Ta2NbV3 (R-3m)
functional: PBEsol
density of states N(E) averaged over approximately E$_{F}$ ± 0.4 eV: 1.118 states/eV per atom
Voigt–Reuss–Hill shear modulus: 57.76 GPa
aggregate Young's modulus Y (VRH): 158.5 GPa
maximum zone-centre phonon frequency ω$_{max}$ of the modelled cell: 383.0 1/cm
formation energy referenced to the Fd-3m phases of TaV$_{2}$ and TaNb$_{2}$: 16.79 meV/atom
Poisson's ratio (Voigt–Reuss–Hill average): 0.372

CaTi$_{2}$Se$_{5}$ (C2)
functional: vdW-DF3-opt1
density of states N(E) averaged over approximately E$_{F}$ ± 0.4 eV: 0.240 states/eV per atom

ordered Ba$_{0.5}$Sr$_{0.5}$Ca$_{2}$LaNi (I4/mmm)
functional: HSE06
density of states N(E) averaged over approximately E$_{F}$ ± 0.4 eV: 0.714 states/eV per atom
maximum zone-centre phonon frequency ω$_{max}$ of the modelled cell: 178.8 1/cm
formation energy referenced to the P4/mmm phases of SrCa$_{2}$LaNi and BaCa$_{2}$LaNi: 2.173 meV/atom

HfMoZrCN$_{2}$ (Cmcm), external pressure of 16 GPa
functional: TM
density of states N(E) averaged over approximately E$_{F}$ ± 0.4 eV: 0.508 states/eV per atom

Ta$_{2}$NbSn$_{3}$Se$_{6}$ (P-62m)
functional: N12
density of states N(E) averaged over approximately E$_{F}$ ± 0.4 eV: 0.418 states/eV per atom
maximum zone-centre phonon frequency ω$_{max}$ of the modelled cell: 311.3 1/cm

ScGa (P2$_{1}$/m)
functional: SG4
density of states N(E) averaged over approximately E$_{F}$ ± 0.4 eV: 0.822 states/eV per atom

PbTiS$_{2}$Se$_{2}$ (P3m1), with the lattice vectors of SnTiS$_{2}$Se$_{2}$
functional: r2SCAN
density of states N(E) averaged over approximately E$_{F}$ ± 0.4 eV: 0.249 states/eV per atom

ordered HfZrCo$_{2}$Zn$_{0.5}$Cd$_{0.5}$ (C2)
functional: rev-vdW-DF2
density of states N(E) averaged over approximately E$_{F}$ ± 0.4 eV: 0.890 states/eV per atom

TaCr2 (I41/amd)
functional: r²SCAN+rVV10
density of states N(E) averaged over approximately E$_{F}$ ± 0.4 eV: 0.961 states/eV per atom

ZrTiZnN (P2/m)
functional: LDA
density of states N(E) averaged over approximately E$_{F}$ ± 0.4 eV: 0.578 states/eV per atom

Au5Sn (R32)
functional: r²SCAN+SOC
density of states N(E) averaged over approximately E$_{F}$ ± 0.4 eV: 0.269 states/eV per atom

PdNiSn$_{4}$ (P4/mmm)
functional: AM05
density of states N(E) averaged over approximately E$_{F}$ ± 0.4 eV: 0.399 states/eV per atom

SrRu$_{2}$P$_{2}$ (Fmmm)
functional: r2SCAN
density of states N(E) averaged over approximately E$_{F}$ ± 0.4 eV: 0.328 states/eV per atom
maximum zone-centre phonon frequency ω$_{max}$ of the modelled cell: 407.9 1/cm

NbPtAl$_{2}$ (Cmmm)
functional: HSE06
density of states N(E) averaged over approximately E$_{F}$ ± 0.4 eV: 0.350 states/eV per atom

Ta$_{4}$Nb$_{2}$C$_{5}$N (Cm)
functional: HSE06
density of states N(E) averaged over approximately E$_{F}$ ± 0.4 eV: 0.535 states/eV per atom
formation energy referenced to the Amm2 phases of Ta$_{2}$NbN$_{3}$ and Ta$_{2}$NbC$_{3}$: -1.626 meV/atom

Mg$_{2}$LaGdSc$_{4}$Pt$_{4}$ (C2/m)
functional: HSE06
density of states N(E) averaged over approximately E$_{F}$ ± 0.4 eV: 0.620 states/eV per atom
spin polarization near E$_{F}$: -1.30 %
maximum local spin moment: 7.218 μB

TiAlRu$_{2}$ (C2/m)
functional: BLYP
density of states N(E) averaged over approximately E$_{F}$ ± 0.4 eV: 0.603 states/eV per atom

Ba5CaGa2O2 (I4/mmm)
functional: vdW-DF3-opt1
density of states N(E) averaged over approximately E$_{F}$ ± 0.4 eV: 0.703 states/eV per atom

ordered Ta$_{0.5}$Nb$_{0.5}$As$_{0.5}$P$_{0.5}$ (Imm2)
functional: AM05
density of states N(E) averaged over approximately E$_{F}$ ± 0.4 eV: 0.222 states/eV per atom

WC-type tantalum(III) nitride
functional: HSE06
density of states N(E) averaged over approximately E$_{F}$ ± 0.4 eV: 0.024 states/eV per atom

Sc$_{3}$AlAsS$_{3}$ (Immm)
functional: optB86b-vdW
density of states N(E) averaged over approximately E$_{F}$ ± 0.4 eV: 0.451 states/eV per atom

ScMnFe$_{4}$ (F-43m)
functional: PBEsol
density of states N(E) averaged over approximately E$_{F}$ ± 0.4 eV: 1.039 states/eV per atom
spin polarization near E$_{F}$: 29.26 %
Voigt–Reuss–Hill shear modulus: 84.72 GPa
aggregate Young's modulus Y (VRH): 218.6 GPa
elastic tensor component C$_{11}$: 266.8 GPa
elastic tensor component C$_{12}$: 127.0 GPa

MgAgS2O6 (C2/m)
functional: LDA
density of states N(E) averaged over approximately E$_{F}$ ± 0.4 eV: 0.252 states/eV per atom

Sc$_{2}$Co$_{3}$Ir$_{3}$B$_{4}$ (Cmmm)
functional: HSE06
remark: doubtful: it relaxed to a cell whose proportions differ from the given one's by over 8%
density of states N(E) averaged over approximately E$_{F}$ ± 0.4 eV: 0.249 states/eV per atom
Voigt–Reuss–Hill shear modulus: 140.8 GPa
aggregate Young's modulus Y (VRH): 357.2 GPa
maximum zone-centre phonon frequency ω$_{max}$ of the modelled cell: 888.8 1/cm
formation energy referenced to the P6/mmm phases of ScIr$_{3}$B$_{2}$ and ScCo$_{3}$B$_{2}$: 9.095 meV/atom
Poisson's ratio (Voigt–Reuss–Hill average): 0.268

Sc$_{6}$Zn$_{2}$HgAl$_{3}$ (Cmmm)
functional: LDA
density of states N(E) averaged over approximately E$_{F}$ ± 0.4 eV: 0.682 states/eV per atom

HfSi$_{5}$C$_{4}$Ge$_{2}$ (P3m1)
functional: r2SCAN
density of states N(E) averaged over approximately E$_{F}$ ± 0.4 eV: 0.204 states/eV per atom

SrCuAl$_{3}$ (Fmm2)
functional: SCAN+rVV10
density of states N(E) averaged over approximately E$_{F}$ ± 0.4 eV: 0.365 states/eV per atom

TaNb2Mo3 (P2/m)
functional: TM
density of states N(E) averaged over approximately E$_{F}$ ± 0.4 eV: 0.758 states/eV per atom

ordered Ta$_{0.5}$Nb$_{0.5}$Co$_{3}$Al$_{2}$ (I4/mmm)
functional: r²SCAN+rVV10
density of states N(E) averaged over approximately E$_{F}$ ± 0.4 eV: 0.498 states/eV per atom

Nb$_{3}$Mo (C2/m)
functional: HSE06
density of states N(E) averaged over approximately E$_{F}$ ± 0.4 eV: 0.764 states/eV per atom

ZrSnSe$_{2}$Te$_{2}$ (Pm)
functional: rev-vdW-DF2
density of states N(E) averaged over approximately E$_{F}$ ± 0.4 eV: 0.370 states/eV per atom

YSc2C2 (P-3m1)
functional: HSE06
density of states N(E) averaged over approximately E$_{F}$ ± 0.4 eV: 0.299 states/eV per atom
formation energy referenced to the P-3m1 phases of Y$_{3}$C$_{2}$ and Sc$_{3}$C$_{2}$: 39.90 meV/atom